First-principles data

wurtzstannite Cu2GeHgS4 / r2SCAN / static relative permittivity 14.1
4H-Ge, at 300 K / r2SCAN / phonon frequency below which 50% of the heat is carried 59 cm^-1 / phonon frequency below which 90% of the heat is carried 143 cm^-1
half-Heusler CoSbTi (space group F-43m), at 600 K / r2SCAN / third-order force as a percentage of the second-order force for classical thermal displacements 18 / Γ_4ph as a percentage of Γ_total for heat-carrying phonons 7 / percentage contribution of tunneling to thermal conductivity 1
Ga2S3SeZn (space group P1), electrons as charge carriers / HSE06 + spin-orbit coupling / thermopower at 300 K for a doping level of 1e+18 cm⁻³ -304 μV/K / thermopower at 300 K for a doping level of 1e+19 cm⁻³ -129 μV/K / thermopower at 300 K for a doping level of 1e+20 cm⁻³ -35 μV/K
tantalum sulfide (Ta6S) (space group P-1) / r2SCAN / vibrational Helmholtz energy A_vib at 50 K 29 meV per atom / vibrational Helmholtz energy A_vib at 100 K 25 meV per atom / vibrational Helmholtz energy A_vib at 200 K 5 meV per atom / vibrational Helmholtz energy A_vib at 298 K -27 meV per atom / vibrational Helmholtz energy A_vib at 600 K -166 meV per atom / vibrational Helmholtz energy A_vib at 1000 K -410 meV per atom
copper tantalum fluoride (CuTa2F12) (space group P-1) / r2SCAN+rVV10 / energy above the hull (EAH) 0.0 meV per atom / cohesive energy per atom 5.28 eV/atom / density 5.54 g/cm^3 / SOC-corrected formation energy -3.177 eV/atom
barium zirconium titanium oxide (Ba4Zr3TiO12) (space group I4mm), hole transport / r2SCAN + spin-orbit coupling / thermopower at 300 K for a doping level of 1e+18 cm⁻³ 722 μV/K / thermopower at 300 K for a doping level of 1e+19 cm⁻³ 524 μV/K / thermopower at 300 K for a doping level of 1e+20 cm⁻³ 331 μV/K / thermopower at 300 K for a doping level of 1e+21 cm⁻³ 156 μV/K
MgO4Te (space group P2/c) / r2SCAN / average phonon frequency of the Mg atoms 316 cm^-1 / average phonon frequency of the Te atoms 256 cm^-1 / average phonon frequency of the O atoms 485 cm^-1
copper titanium oxide (Cu3TiO4) (space group P2_1/c) / r2SCAN+U and HSE06 / static relative permittivity 27.4
cubic SrHfO3 (space group Pm-3m) / r2SCAN / strongest IR peak position 589 cm^-1 / intensity of the strongest infrared line 2508 km/mol / IR intensity summed over all modes 5754 km/mol / highest polar LO phonon frequency 758 cm^-1
MgSnTeO6 (space group P-31c), at 300 K / r2SCAN / lattice contribution to the thermal conductivity along a within one grain of size 100 nm 10 W/m·K / b-axis lattice thermal conductivity of a single 100 nm grain 10 W/m·K / phonon thermal conductivity in the c direction inside one 100 nm grain 13 W/m·K
C2K2MgO6 (space group R-3m) / r2SCAN / strongest IR peak position 1443 cm^-1 / intensity of the strongest infrared line 4996 km/mol / IR intensity summed over all modes 6866 km/mol / highest polar LO phonon frequency 1569 cm^-1
bismuth magnesium iridium oxide (BiMgIrO6) (space group P-31c) / r2SCAN and PBEsol+U / high-frequency relative permittivity 38.3 / ε_ion 20.4 / optical refractive index 6.19 / linear birefringence 3.598 / reflectance in the transparent region below the gap 0.521 / electronic dipole polarizability 23.8 Å³ per formula unit
strontium bismuth ruthenium oxide (Sr2BiRuO6) (space group P2_1/c) / r2SCAN / maximum phonon frequency 666 cm^-1 / phonon band center 267 cm^-1 / Debye temp. (from avg. phonon frequency) 512 K / largest gap in the vibrational density of states (VDOS) 48 cm^-1 / zero-point vibrational energy (ZPVE) 49.6 meV per atom / cv at 298 K 0.364 J/g·K
thallium oxide (Tl4O3) (space group P2_1/m) / r2SCAN + spin-orbit coupling (remark: The undoped crystal's own electrons and holes change the coefficient by 10 μV/K or more up to 10¹⁹ per cm³ at 900 K, and the second set's often at heavier doping and lower temperature too. Those values hang on the gap, and on giving electrons and holes the same relaxation time. r2SCAN usually makes a gap too narrow. HSE06 gives these bands a gap of 1.19 eV) / Seebeck coefficient S of the undoped material at 600 K -440 μV/K / Seebeck coefficient S of the undoped material at 900 K -356 μV/K
ordered BaSe0.5S0.5 (space group R-3m), electrons as charge carriers / r2SCAN + spin-orbit coupling / maximum PF/τ at 300 K 11 ×10¹⁰ W/(m K² s) / maximum PF/τ at 600 K 29 ×10¹⁰ W/(m K² s) / maximum PF/τ at 900 K 54 ×10¹⁰ W/(m K² s)